{"formula": "SnWO5", "sg": "I4mm", "case": "at 3 GPa", "xc": "DFT-LDA", "V/N [Å³/atom]": 18}
{"formula": "InTe", "sg": "P6_3/mmc", "xc": "r2SCAN meta-GGA", "remark": "doubtful: it includes the strain energy of another functional's geometry", "ΔE relative to C2/m [meV atom⁻¹]": -68.25}
{"formula": "Ru4GeSi3", "sg": "R3", "xc": "SCAN", "remark": "doubtful: the gap is so narrow that the bands may be inverted", "conduction-band effective mass [m₀]": 1.15}
{"formula": "Co2NiAl6", "sg": "P-3m1", "xc": "PET-OMat-S (machine-learned potential)", "V/N [Å³/atom]": 15}
{"formula": "HfVMo2N4", "sg": "Pmm2", "case": "lattice fixed to that of HfZrMo2N4", "xc": "r2SCAN meta-GGA", "average nearest-neighbor distance [angstrom]": 2.183, "⟨dNN⟩ (V site, 6-fold coordination) [angstrom]": 2.168}
{"formula": "MoSeTe", "sg": "P-6m2", "xc": "HSE06@PBE", "calculated smallest direct gap [eV]": 1.163}
{"formula": "WTeO6", "sg": "I4/m", "xc": "DFT (PBE)", "conduction-band effective mass [m₀]": 0.32}
{"formula": "Cs3CuO", "sg": "P6_3/mmc", "case": "-0.5% uniaxial strain parallel to [1-100]", "xc": "HSE06 hybrid DFT", "calculated bandgap energy [eV]": 2.4}